r²SCAN predicts that rhombohedral Cd3MgS2Se2 [R3m] has a mh* (harmonic average over directions) of 0.411 mₑ.
DFT-LDA predicts that tetragonal GaAl2P2As [I-4m2] has a mh* (harmonic average over directions) of 0.249 mₑ.
MVS predicts that cubic Cs2LiSb (cesium lithium antimonide) [F-43m] has a mh* (harmonic average over directions) of 0.907 mₑ.
r²SCAN predicts that trigonal SnGe5Se5Te [P3m1] has a mh* (harmonic average over directions) of 0.488 mₑ.
GGA-PBEsol gives LiRuF6 [P312] (remark: doubtful) a mh* (harmonic average over directions) of 5.094 mₑ.
GGA-PBEsol gives Cs2AsF5 [I4mm] (remark: doubtful) a mh* (harmonic average over directions) of 7.534 mₑ.
r²SCAN predicts that triclinic Bi2In2S5O [P1] has a mh* (harmonic average over directions) of 0.742 mₑ, a frequency of the highest optical mode at Γ in the computed cell of 470.4 cm⁻¹ and a ΔH_mix relative to BiInO3 (R-3) and BiInS3 (R-3) of 37.27 meV per atom.
r²SCAN predicts that LuTeF [R-3m] has a mh* (harmonic average over directions) of 0.284 mₑ.